Compound & Space group & Method & Electric field gradient Vzz at Ni [×10²¹ V/m²] & EFG asymmetry parameter η at the Ni site & Ni quadrupolar coupling constant CQ (absolute value) [MHz] & Position of the highest-frequency peak in the nickel NQR spectrum [MHz] & Electric field gradient Vzz at Rh [×10²¹ V/m²] & EFG asymmetry parameter η at the Rh site \\
\hline
Ce1 Ni1 Rh1 Si2 & P4/nmm & DFT (r2SCAN) & -0.69 & 0.16 & 2.71 & 1.36 & -1.36 & 0.24 \\